| compound | case | theory | shortest adsorbate–surface Ti–Ir distance [angstrom] |
|---|---|---|---|
| TiBr4/Ir(111), clean surface | adsorbed without dissociation, 0.98/nm² | rev-vdW-DF2 | 2.37 |